DFT (PBEsol) gives Mg2In (I4_1/amd) a crystallographic density D_x of 4.08 g cm⁻³ and a total density of states (TDOS) at E_F of 0.36 per eV per atom. r2SCAN meta-GGA gives CaSiB (P63/mmc) a cell volume per atom of 16 A^3/atom. r2SCAN meta-GGA gives UO2Cl2 (Pnma) a formation energy per atom of -2.6 eV atom⁻¹. As measured, it has a formation enthalpy of -1252 kJ/mol (orthorhombic, 298 K). r²SCAN+rVV10 gives MgTiN2 (P-6m2) a crystallographic density D_x of 3.71 g cm⁻³, a decomposition energy ΔE_d (compound minus competing phases) of 211 meV per atom and a cohesion energy of 5.50 eV atom⁻¹.